Simulation summary

formula	case	method	remark	result
an adlayer of NO on Mo(110)	1.12 nm² cell	RPBE//rev-vdW-DF2	lies above a mixture of thinner and denser layers in rev-vdW-DF2	adsorption energy per adsorbate averaged over the adlayer, 16.0 per square nanometre, negative if bound -1.48 eV
CH$_3$ overlayer on the Al-terminated (110) face of γ-TiAl	A = 1.37 nm²	RPBE//rev-vdW-DF2	not checked against measurements; the surface itself rearranges; at best metastable in rev-vdW-DF2	adsorption energy per adsorbate averaged over the adlayer, 8.8 per square nanometre, negative if bound -1.39 eV; adsorption energy per adsorbate averaged over the adlayer, 11.7 per square nanometre, negative if bound -1.19 eV; adsorption energy per adsorbate averaged over the adlayer, 14.6 per square nanometre, negative if bound -0.71 eV
adlayer of chd on Al-terminated RuAl(100)	1.07 nm² cell, chd: 1,3-cyclohexadiene	r2SCAN+rVV10//rev-vdW-DF2	not checked against measurements; a forced packing, past saturation	adsorption energy per adsorbate averaged over the adlayer, 3.7 per square nanometre, negative if bound -0.86 eV
(100) facet of HfN, Hf/N-terminated, with adsorbed NH$_3$	A = 1.03 nm²	RPBE//rev-vdW-DF2	not checked against measurements; the program warned about an electronic state	adsorption energy per adsorbate averaged over the adlayer, 6.8 per square nanometre, negative if bound -0.47 eV; adsorption energy per adsorbate averaged over the adlayer, 7.8 per square nanometre, negative if bound -0.41 eV; adsorption energy per adsorbate averaged over the adlayer, 8.8 per square nanometre, negative if bound -0.31 eV; adsorption energy per adsorbate averaged over the adlayer, 9.7 per square nanometre, negative if bound -0.18 eV
adlayer of dmbd on Ru/Si-terminated CsCl-type RuSi(110)	1.7 nm² cell, dmbd: 2,3-dimethylbutadiene	optB88-vdW//rev-vdW-DF2	not checked against measurements; a forced packing, past saturation	adsorption energy per adsorbate averaged over the adlayer, 2.9 per square nanometre, negative if bound -0.71 eV; adsorption energy per adsorbate averaged over the adlayer, 4.1 per square nanometre, negative if bound -0.13 eV
layer of adsorbed CO on the Si-terminated PtSi(011) slab (axes labelled so that b < a < c)	A = 1.58 nm²	optB88-vdW//rev-vdW-DF2	not checked against measurements	adsorption energy per adsorbate averaged over the adlayer, 0.6 per square nanometre, negative if bound -0.61 eV; adsorption energy per adsorbate averaged over the adlayer, 2.5 per square nanometre, negative if bound -0.61 eV; adsorption energy per adsorbate averaged over the adlayer, 5.1 per square nanometre, negative if bound -0.60 eV
adlayer of vtms on Al-terminated θ-CuAl2(001)	1.46 nm² cell, vtms: vinyltrimethylsilane, SiC5H12	optB88-vdW//rev-vdW-DF2	not checked against measurements; a forced packing, past saturation	adsorption energy per adsorbate averaged over the adlayer, 4.8 per square nanometre, negative if bound 0.46 eV
an adlayer of CH3 on Mo/Si-terminated tetragonal MoSi2(110)	1.25 nm² cell	r2SCAN+rVV10//rev-vdW-DF2	not checked against measurements	adsorption energy per adsorbate averaged over the adlayer, 0.8 per square nanometre, negative if bound -1.90 eV; adsorption energy per adsorbate averaged over the adlayer, 5.6 per square nanometre, negative if bound -1.86 eV; adsorption energy per adsorbate averaged over the adlayer, 7.2 per square nanometre, negative if bound -1.81 eV